GGA-PBEsol run on Al3Ag [Pm-3m] (remark: doubtful: it includes the strain energy of another functional's geometry) finished: mixing enthalpy (reference states: Al and Ag, both in space group Fm-3m) = 16.17 meV/atom